Simulation summary

At the GGA-PBEsol level, ordered Cs1.5K0.5Se (No. 115) (remark: without LO-TO splitting) shows an ω_max(Γ) of 106 cm^-1.